First-principles data

V_O defect in the interface region of a-Al2O3 on a-InGaZnO4 (site in the amorphous InGaZnO4 film, 6.4 Å off interface 1, bonds to 2 indium and 2 zinc) was studied in HSE06 (remark: one site in one model), where its spin-only total magnetic moment of the supercell, charge state 0 equals 0.00 Bohr magnetons and its smallest Zn-In spacing across the vacancy for defect charge 0 equals 2.97 Å. Within HSE06, H_i near the a-ZrO2/a-SiO2 interface (host a-SiO2, depth from interface 1: 0.8 Å, bonded neighbors: 1 O at q = +1, 1 Zr at q = -1) (remark: one site in one model; its depth differs with its charge) is found to have a spin-only total magnetic moment of the supercell, charge state +1 of 0.00 Bohr magnetons, a nearest-neighbor distance of the H atom, to O, charge state +1 of 0.962 Å and a q_IAO(H), charge state +1 of 0.41 e. an S vacancy near the interface of an amorphous SiO2 layer on a MoS2 monolayer (1.5 Å from interface 2 on the monolayer MoS2 side, 3-fold Mo-coordinated site) was studied in HSE06+D3(BJ) (remark: one site in one model; the defect moves or rebonds away from this site), where its spin-only total magnetic moment of the supercell, charge state +2 equals 0.00 Bohr magnetons and its smallest Mo-Mo interatomic distance across the vacant site (charge state +2) equals 3.30 Å. near-interface trivalent silicon (two Si back bonds, one O back bond), HfO2/SiO2 bilayer on Si(001) (0.5 Å into the silicon from its lower (001) interface with SiO2 (interface 4)) was studied in HSE06 (remark: one site in one model), where its spin-only total magnetic moment of the supercell, charge state 0 equals 1 Bohr magnetons, its nearest-neighbor distance of the Si atom, to O, charge state 0 equals 1.639 Å, its q_IAO(Si), charge state 0 equals 0.53 e and its maximum Hirshfeld spin moment on a single atom (Si), charge state 0 equals 0.59 Bohr magnetons. V_O defect in the interface region of a-HfO2 on a-In3GaZn2O8 (site in the amorphous In3GaZn2O8 film, 4.0 Å off interface 1, bonds to 3 indium and 1 zinc) was studied in HSE06 (remark: one site in one model; the defect moves or rebonds away from this site), where its spin-only total magnetic moment of the supercell, charge state +2 equals 0.00 Bohr magnetons and its smallest In-In interatomic distance across the vacant site (charge state +2) equals 3.13 Å. H interstitial near the Si(001) interface with Si3N4 (0.5 Å into the Si from interface 1, bonded to 1 N at charge +1, bonded to 2 Si at charge -1) was studied in HSE06 (remark: one site in one model), where its spin-only total magnetic moment of the supercell, charge state -1 equals 0.00 Bohr magnetons, its nearest-neighbor distance of the H atom, to Si, charge state -1 equals 1.61 Å and its q_IAO(H), charge state -1 equals -0.26 e. Within HSE06, Sb_Ga in free-standing monolayer GaSe (remark: such sites, shapes and spins missed their lab check) is found to have a N_↑ − N_↓ (q = -2) of 0.0 Bohr magnetons, a separation between the Sb atom and its closest neighbour, Ga, for q = -2 of 2.56 Å and a Bader charge of the Sb atom in charge state -2 of 0.05 e. Within HSE06, an N vacancy near the interface of SiO2 on GaN(1-100) (4.4 Å into the GaN from interface 2, at a site bonded to 4 Ga) (remark: one site in one model) is found to have a spin-only total magnetic moment of the supercell, charge state +1 of 0.00 Bohr magnetons and a smallest Ga-Ga interatomic distance across the vacant site (charge state +1) of 3.14 Å. In_i in Si-rich a-SiN:H with 13 at.% H (net charge 0, mean of per-cell minimum-energy sites) was studied in r2SCAN (remark: the glass is a bond-switching model; charge or spin leaves the guest in some cells), where its net magnetic moment (spin) equals 1 Bohr magnetons. V_N defect in the interface region of Al2O3 on Al0.25Ga0.75N(0001) (Ga-face (0001) Al0.25Ga0.75N/Al2O3 interface 1, 1.5 Å on the Al0.25Ga0.75N side, bonded to 1 Al + 3 Ga) was studied in HSE06 (remark: one site in one model), where its spin-only total magnetic moment of the supercell, charge state -3 equals 0.00 Bohr magnetons and its smallest Al-Ga spacing across the vacancy for defect charge -3 equals 2.58 Å. an O vacancy near the interface of amorphous SiO2 on amorphous InGaZnO4 (3.0 Å into the amorphous SiO2 from interface 2, at a site bonded to 2 Si) was studied in HSE06 (remark: one site in one model), where its spin-only total magnetic moment of the supercell, charge state +1 equals 1 Bohr magnetons, its smallest Si-Si interatomic distance across the vacant site (charge state +1) equals 4.57 Å and its maximum Hirshfeld spin moment on a single atom (Si), charge state +1 equals 0.64 Bohr magnetons. Within HSE06, a C dangling bond (backed by three Si, a C adatom on the hollow site) near the interface of SiO2 on the polar faces of 4H-SiC (model 3) (in a-SiO2 0.4 Å from interface 1, the Si-face 4H-SiC(0001)/a-SiO2 interface) (remark: one site in one model) is found to have a spin-only total magnetic moment of the supercell, charge state +1 of 0.00 Bohr magnetons, a nearest-neighbor distance of the C atom, to Si, charge state +1 of 1.999 Å and a q_IAO(C), charge state +1 of -0.42 e. an O vacancy with added N near the interface of amorphous HfO2 on amorphous InGaZn4O7 (2.7 Å into the amorphous InGaZn4O7 from interface 1) was studied in HSE06 (remark: one site in one model), where its spin-only total magnetic moment of the supercell, charge state +1 equals 0.00 Bohr magnetons, its nearest-neighbor distance of the N atom, to O, charge state +1 equals 1.495 Å and its q_IAO(N), charge state +1 equals -0.87 e. V_O defect in the interface region of a-Al2O3 on a-In3GaZn2O8 (d = 1.1 Å from interface 1 into a-In3GaZn2O8, first shell 1 Ga / 1 In / 1 Zn) was studied in HSE06 (remark: one site in one model), where its spin-only total magnetic moment of the supercell, charge state 0 equals 0.00 Bohr magnetons and its smallest Ga-In spacing across the vacancy for defect charge 0 equals 2.71 Å. Within HSE06, iron atom replacing sulfur in a free-standing 2H-MoS2 monolayer (remark: the spin is unsure; such sites, shapes and spins missed their lab check) is found to have a N_↑ − N_↓ (q = 0) of 4 Bohr magnetons. Within HSE06, substitutional Cr on the Zr site in freestanding 1T-ZrS2 monolayer (remark: such sites, shapes and spins missed their lab check) is found to have a N_↑ − N_↓ (q = +2) of 2 Bohr magnetons, a separation between the Cr atom and its closest neighbour, S, for q = +2 of 2.21 Å, a Bader charge of the Cr atom in charge state +2 of 1.44 e, a N_↑ − N_↓ (q = +1) of 3 Bohr magnetons, a separation between the Cr atom and its closest neighbour, S, for q = +1 of 2.34 Å and a Bader charge of the Cr atom in charge state +1 of 1.40 e. V_O defect in the interface region of a-Al2O3 on a-SiO2 (site in the amorphous SiO2 film, 1.4 Å off interface 2, bonds to 1 aluminum and 1 silicon) was studied in HSE06 (remark: one site in one model), where its spin-only total magnetic moment of the supercell, charge state +2 equals 0.00 Bohr magnetons and its smallest Si-Al spacing across the vacancy for defect charge +2 equals 4.29 Å. an unsaturated bond on a Ga atom bonded to three N atoms, close to the interface of HfO2 on GaN(0001) (d = 0.7 Å into GaN, interface 1: Ga-polar GaN(0001)/HfO2) was studied in HSE06 (remark: one site in one model), where its spin-only total magnetic moment of the supercell, charge state -1 equals 0.00 Bohr magnetons, its nearest-neighbor distance of the Ga atom, to N, charge state -1 equals 2.189 Å and its q_IAO(Ga), charge state -1 equals 0.25 e. one F atom on free-standing graphene with a six-atom hole (one ring) whose 6 rim atoms each carry one H (saddle-point configuration for penetration) was studied in r2SCAN+rVV10 (remark: the top is no saddle, but the path's highest minimum), where its net spin moment equals 0.00 Bohr magnetons. Within HSE06, missing O atom with H added, near the boundary of amorphous HfO2 on amorphous InGaZnO4 (z = 1.1 Å into amorphous HfO2, with z = 0 at interface 1) (remark: one site in one model; the passivant doesn't stay bonded at the defect) is found to have a spin-only total magnetic moment of the supercell, charge state +3 of 0.00 Bohr magnetons, a nearest-neighbor distance of the H atom, to O, charge state +3 of 0.999 Å and a q_IAO(H), charge state +3 of 0.37 e. missing O atom with S added, near the boundary of amorphous HfO2 on amorphous In2O3 (z = 0.6 Å into amorphous In2O3, with z = 0 at interface 1) was studied in HSE06 (remark: one site in one model; the passivant doesn't stay bonded at the defect), where its spin-only total magnetic moment of the supercell, charge state +4 equals 0.00 Bohr magnetons, its nearest-neighbor distance of the S atom, to O, charge state +4 equals 1.606 Å and its q_IAO(S), charge state +4 equals 0.85 e. antimony adatom on free-standing single-layer 1T-SnSe2 was studied in HSE06 (remark: a carrier spreads over the cell; such sites, shapes and spins missed their lab check), where its N_↑ − N_↓ (q = 0) equals 1 Bohr magnetons, its separation between the Sb atom and its closest neighbour, Se, for q = 0 equals 2.73 Å, its elevation of the antimony atom above the sheet's outer plane of atoms with charge 0 equals 0.69 Å and its Bader charge of the Sb atom in charge state 0 equals 0.76 e. Within HSE06, a Ge dangling bond (backed by two Ge and one O) with P in place of the Ge near the interface of HfO2 on Ge(001) (0.3 Å into the germanium from its lower (001) interface with HfO2 (interface 2)) (remark: one site in one model) is found to have a spin-only total magnetic moment of the supercell, charge state -1 of 1 Bohr magnetons, a nearest-neighbor distance of the P atom, to Ge, charge state -1 of 2.337 Å, a q_IAO(P), charge state -1 of 0.03 e and a maximum Hirshfeld spin moment on a single atom (P), charge state -1 of 0.70 Bohr magnetons. Within HSE06, a Si vacancy near the interface of coherently strained Si0.75Ge0.25 on a Si(001) substrate (Si0.75Ge0.25 side of interface 1, d = 7.6 Å, NN = 1 Ge + 3 Si) (remark: one site in one model) is found to have a spin-only total magnetic moment of the supercell, charge state 0 of 0.00 Bohr magnetons and a smallest Si-Ge spacing across the vacancy for defect charge 0 of 2.92 Å. Zr vacancy in freestanding monolayer 1T-ZrSe2 was studied in HSE06 (remark: such sites, shapes and spins missed their lab check), where its N_↑ − N_↓ (q = +2) equals 0.0 Bohr magnetons, its N_↑ − N_↓ (q = +1) equals 1 Bohr magnetons, its N_↑ − N_↓ (q = 0) equals 0.0 Bohr magnetons, its N_↑ − N_↓ (q = -1) equals 1 Bohr magnetons and its N_↑ − N_↓ (q = -2) equals 0.0 Bohr magnetons. Within HSE06, Mn substituting for W adjacent to V_Se in free-standing monolayer 2H-WSe2 (remark: may be a broken-symmetry spin state; such sites, shapes and spins missed their lab check) is found to have a N_↑ − N_↓ (q = +1) of 2 Bohr magnetons, a N_↑ − N_↓ (q = 0) of 1 Bohr magnetons and a N_↑ − N_↓ (q = -1) of 2 Bohr magnetons. a vacancy of S beside a vacancy of S in free-standing monolayer PdS2 (pentagonal) was studied in HSE06 (remark: such sites, shapes and spins missed their lab check), where its N_↑ − N_↓ (q = +1) equals 1 Bohr magnetons, its N_↑ − N_↓ (q = 0) equals 0.0 Bohr magnetons and its N_↑ − N_↓ (q = -1) equals 1 Bohr magnetons. A Si dangling bond (backed by three Si, a centre of the Pb family) near the interface of SiO2 on pseudomorphic Si0.75Ge0.25(110) with the in-plane lattice constant of Si (0.8 Å deep in Si0.75Ge0.25, measured from interface 2) was studied in HSE06 (remark: one site in one model), where its spin-only total magnetic moment of the supercell, charge state 0 equals 1 Bohr magnetons, its nearest-neighbour distance of the Si atom (Si–Si), q = 0 equals 2.323 Å, its q_IAO(Si), charge state 0 equals -0.09 e and its maximum Hirshfeld spin moment on a single atom (Si), charge state 0 equals 0.55 Bohr magnetons. interstitial H near the interface of SiO2 on Si(001) under 1.5% biaxial tension (host a-SiO2, depth from interface 1: 5.5 Å, bonded neighbors: 1 O at q = +1, 1 Si at q = -1) was studied in HSE06 (remark: one site in one model), where its spin-only total magnetic moment of the supercell, charge state 0 equals 1 Bohr magnetons, its q_IAO(H), charge state 0 equals 0.01 e and its maximum Hirshfeld spin moment on a single atom (H), charge state 0 equals 0.75 Bohr magnetons. Within HSE06, B on N's site in free-standing monolayer h-BN (remark: such sites, shapes and spins missed their lab check) is found to have a N_↑ − N_↓ (q = +1) of 1 Bohr magnetons, a N_↑ − N_↓ (q = 0) of 0.0 Bohr magnetons and a N_↑ − N_↓ (q = -1) of 1 Bohr magnetons. Within HSE06, nitrogen replacing a dangling-bond silicon atom back-bonded to three silicon atoms close to the Si(001)–HfO2 interface (0.6 Å into the silicon from its upper (001) interface with HfO2 (interface 1)) (remark: one site in one model) is found to have a spin-only total magnetic moment of the supercell, charge state 0 of 0.00 Bohr magnetons, a nearest-neighbor distance of the N atom, to Si, charge state 0 of 1.826 Å and a q_IAO(N), charge state 0 of -0.98 e. a Si dangling bond (backed by three Si) near the interface of Hf0.5Zr0.5O2/SiO2 on Si(001) (0.6 Å into the Si from interface 1, the upper (001) face of Si against SiO2) was studied in HSE06 (remark: one site in one model), where its spin-only total magnetic moment of the supercell, charge state -1 equals 0.00 Bohr magnetons, its nearest-neighbour distance of the Si atom (Si–Si), q = -1 equals 2.392 Å and its q_IAO(Si), charge state -1 equals -0.32 e.